| crystal | space group | system | theory | result |
|---|---|---|---|---|
| trigonal Ga2NAs | P3m1, No. 156 | using the Ga2NP cell parameters | GGA-PBEsol | mean nearest-neighbor separation 2.050 Å; mean distance between the arsenic site and the 4 closest atoms 2.318 Å |
| cubic YAg4In | F-43m, No. 216 | (001) plane strained biaxially by -1.5%, remaining dimensions unchanged | DFT-LDA | mean nearest-neighbor separation 2.819 Å; minimum first-shell distance around Ag 2.661 Å; longest center-to-vertex distance in the Ag coordination polyhedron 2.690 Å |
| GeGaSbTe4 | - | 2D sheet, biaxially strained in plane by +1.2% | GGA-PBE | mean nearest-neighbor separation 2.929 Å; thickness excluding van der Waals radii 10.40 Å; minimum first-shell distance around Ga 2.785 Å; longest center-to-vertex distance in the Ga coordination polyhedron 3.130 Å |
| tetragonal Ba2ZrTaO6 | P4/mmm, No. 123 | uniaxial ε_[100] = +2%, ε⊥ = 0 | GGA-PBE | mean nearest-neighbor separation 2.251 Å; minimum first-shell distance around O 2.029 Å; longest center-to-vertex distance in the O coordination polyhedron 2.158 Å |
| orthorhombic TaNbO5 | Pmc21, No. 26 | (010) plane strained biaxially by +3%, remaining dimensions unchanged | r²SCAN | mean nearest-neighbor separation 1.858 Å; minimum first-shell distance around O 1.793 Å; longest center-to-vertex distance in the O coordination polyhedron 1.937 Å |
| orthorhombic InVO2S2 | Cmmm, No. 65 | using the InTaO2S2 cell parameters | GGA-PBE | mean nearest-neighbor separation 2.130 Å; mean distance between the vanadium site and the 2 closest atoms 1.919 Å |
| monoclinic TiZrO4 | P21, No. 4 | using the HfZrO4 cell parameters | GGA-PBE | mean nearest-neighbor separation 1.959 Å; mean distance between the titanium site and the 7 closest atoms 2.139 Å |
| rhombohedral sodium bismuth sulfide (NaBiS2) | R-3m, No. 166 | (0001) plane strained biaxially by +1.6%, remaining dimensions unchanged | GGA-PBEsol | mean nearest-neighbor separation 2.865 Å; minimum first-shell distance around S 2.838 Å; longest center-to-vertex distance in the S coordination polyhedron 2.949 Å |